crystal & space group & theory & surface energy σ [J m-2] \\
\hline
trigonal AlS$_3$O$_9$Cl$_3$(11$\bar{2}$0) slab & P$\bar{3}$, no. 147 & r²SCAN+rVV10 & 0.06 \\